Calculated properties

orthorhombic Cu-Au-Zn compound CuAu3Zn8 (Fmmm, #69) | r2SCAN | calculated electronic band gap 0.0 eV
monoclinic Nb32N3 (niobium nitride) (P2/m, #10) | r2SCAN | calculated electronic band gap 0.0 eV
rhombohedral Rb4PtP2 (rubidium platinum phosphide) (R-3m, #166) | HSE06 | calculated electronic band gap 1.0 eV
tetragonal LaGdO2Te (I4mm, #107) | HSE06 | calculated electronic band gap 2.4 eV
SmTl3 (Pm-3m) | r2SCAN (remark: 4f levels left out) | calculated electronic band gap 0.0 eV
triclinic Cs4Ga2S5 (cesium gallium sulfide) (P-1, #2) | HSE06 | calculated electronic band gap 3.9 eV
orthorhombic La3ZnN (lanthanum zinc nitride) (Pnma, #62) | r2SCAN+rVV10 | calculated electronic band gap 0.0 eV
orthorhombic CsTl3Br4 (cesium thallium bromide) (Cmmm, #65) | HSE06 | calculated electronic band gap 3.3 eV
orthorhombic ordered In1.5Al0.5Cl3 (Cmc21, #36) | r2SCAN+rVV10 | calculated electronic band gap 2.7 eV
rhombohedral CsCdCo2Br8 (cesium cadmium cobalt bromide) (R-3, #148) | HSE06 | calculated electronic band gap 0.2 eV
monoclinic TaNiSe3 (tantalum nickel selenide) (P21/m, #11) | r2SCAN+rVV10 | calculated electronic band gap 0.0 eV
KNbS2 (P63/mmc) | HSE06 | calculated electronic band gap 1.3 eV
orthorhombic CeAcS3 (cerium actinium sulfide) (Pnma, #62) | r2SCAN+rVV10 | calculated electronic band gap 0.1 eV
triclinic RbHg2ScF8 (rubidium mercury scandium fluoride) (P-1, #2) | HSE06 | calculated electronic band gap 4.4 eV
TiFeRuSn (F-43m) | HSE06 | calculated electronic band gap 0.1 eV
orthorhombic La4Ir3Ge (lanthanum iridium germanide) (Pmm2, #25) | r2SCAN | calculated electronic band gap 0.0 eV